formula, symmetry, theory, lowest optical phonon at Γ (negative if imaginary) by a learned potential [cm⁻¹], highest phonon at Γ without the LO shift by a learned potential [cm⁻¹], lowest phonon among the waves that double the cell (negative if imaginary) by a learned potential [cm⁻¹], "most imaginary phonon (negative, or 0 if there is none) by a learned potential [cm⁻¹]", top of the phonon spectrum by a learned potential [cm⁻¹], mean phonon frequency by a learned potential [cm⁻¹]
In3AsS6, "P-1, No. 2", "PET-MAD, harmonic, on a structure that the potential relaxed and DFT didn't", 42, 342, 12, 0, 342, 181